Simulation summary

[r²SCAN] α-Ga2O3 (R-3c) with Cl on 4.17% of the O sites (2.6×10²¹ cm⁻³), periodic array of neutral dopants, at the undoped r2SCAN lattice, no spin-orbit coupling (remark: not checked against measurements): M_rms·V_cell for dopant scattering of electrons (q = 0.86 Å⁻¹, states 1.91 eV from Ec) = 3 eV Å³
[LAK on r²SCAN geometries] GaSb (F-43m) at a substitutional Sn doping level of 5.5×10²⁰ cm⁻³ (Ga-site dopant fraction x = 3.12%), periodic array of neutral dopants, at the undoped r2SCAN+rVV10 lattice, no spin-orbit coupling (remark: not checked against measurements): M_rms·V_cell for dopant scattering of electrons (q = 0.89 Å⁻¹, states 0.14 eV from Ec) = 32 eV Å³
[HSE06 on r²SCAN geometries] cubic BN (F-43m) with O on 6.25% of the N sites (5.3×10²¹ cm⁻³), periodic array of neutral dopants, at the undoped r2SCAN lattice, no spin-orbit coupling (remark: not checked against measurements): M_rms·V_cell for dopant scattering of electrons (q = 1.74 Å⁻¹, states 0.00 eV from Ec) = 97 eV Å³
[r²SCAN] cubic ZnS (F-43m) doped with I on 6.25% of the S sites (1.6×10²¹ cm⁻³), periodic array of neutral dopants, at the undoped r2SCAN lattice, no spin-orbit coupling (remark: not checked against measurements): M_rms·V_cell for dopant scattering of electrons (q = 1.17 Å⁻¹, states 1.21 eV from Ec) = 41 eV Å³
[TASK on r²SCAN geometries] GaP (F-43m) with Te on 3.12% of the P sites (7.7×10²⁰ cm⁻³), periodic array of neutral dopants, at the undoped r2SCAN lattice, no spin-orbit coupling (remark: not checked against measurements): M_rms·V_cell for dopant scattering of electrons (q = 1.15 Å⁻¹, states 0.03 eV from Ec) = 120 eV Å³
[HSE06 on r²SCAN geometries] Sc-substituted InGaZnO4 (R3m, 11.1% of the In sublattice, 1.4×10²¹ cm⁻³), crystal with Ga and Zn in separate layers, periodic array of neutral dopants, at the undoped r2SCAN lattice, no spin-orbit coupling (remark: not checked against measurements): M_rms·V_cell for dopant scattering of electrons (q = 0.73 Å⁻¹, states 1.51 eV from Ec) = 45 eV Å³
[LAK on r²SCAN geometries] cubic SrTiO3 (Pm-3m) doped with Y on 12.5% of the Sr sites (2.1×10²¹ cm⁻³), periodic array of neutral dopants, at the undoped r2SCAN lattice, no spin-orbit coupling (remark: not checked against measurements; forms that distort the whole host were lower): M_rms·V_cell for dopant scattering of electrons (q = 0.80 Å⁻¹, states 0.09 eV from Ec) = 6 eV Å³
[HSE06 on r²SCAN geometries] AlAs (F-43m) at a substitutional Te doping level of 3.4×10²⁰ cm⁻³ (As-site dopant fraction x = 1.56%), periodic array of neutral dopants, at the undoped r2SCAN lattice, no spin-orbit coupling (remark: not checked against measurements): M_rms·V_cell for dopant scattering of electrons (q = 1.11 Å⁻¹, states 0.00 eV from Ec) = 95 eV Å³
[HSE06 on r²SCAN+rVV10 geometries] 2H-MoS2:Re (P63/mmc, [Re] = 7.7×10²⁰ cm⁻³, 4.17% of Mo sites), bulk layered crystal, periodic array of neutral dopants, at the undoped r2SCAN+rVV10 lattice, no spin-orbit coupling (remark: not checked against measurements): M_rms·V_cell for dopant scattering of electrons (q = 1.32 Å⁻¹, states 0.00 eV from Ec) = 100 eV Å³
[LAK on r²SCAN geometries] ZnO (space group P6_3mc) doped with 5.9×10²⁰ cm⁻³ of La replacing 1.39% of the Zn atoms, periodic array of neutral dopants, at the undoped r2SCAN lattice, no spin-orbit coupling (remark: not checked against measurements): M_rms·V_cell for dopant scattering of electrons (q = 0.40 Å⁻¹, states 0.54 eV from Ec) = 51 eV Å³
[HSE06 on r²SCAN geometries] diamond-structure Si (Fd-3m) in which O replaces 1.56% of the atoms (N_O = 7.7×10²⁰ cm⁻³), periodic array of neutral dopants, at the undoped r2SCAN lattice, site symmetry mm2, no spin-orbit coupling (remark: not checked against measurements): M_rms·V_cell for dopant scattering of electrons (q = 0.58 Å⁻¹, states 0.04 eV from Ec) = 28 eV Å³
[LAK on r²SCAN geometries] cubic BN (F-43m) doped with O on 3.12% of the N sites (2.7×10²¹ cm⁻³), periodic array of neutral dopants, at the undoped r2SCAN lattice, no spin-orbit coupling (remark: not checked against measurements): M_rms·V_cell for dopant scattering of electrons (q = 1.74 Å⁻¹, states 0.00 eV from Ec) = 96 eV Å³
[HSE06 on r²SCAN+rVV10 geometries] 2H-MoS2 (P63/mmc) with O on 6.25% of the S sites (2.3×10²¹ cm⁻³), bulk layered crystal, periodic array of neutral dopants, at the undoped r2SCAN+rVV10 lattice, no spin-orbit coupling (remark: not checked against measurements): M_rms·V_cell for dopant scattering of electrons (q = 1.14 Å⁻¹, states 0.02 eV from Ec) = 16 eV Å³